LDA run on LiCoC4O4 (space group P-43m), P = 8 GPa finished: calculated band gap = 4.18 eV
HSE06 run on WNb3S7Te (space group Pm), at 4.5 GPa finished: calculated band gap = 0.00 eV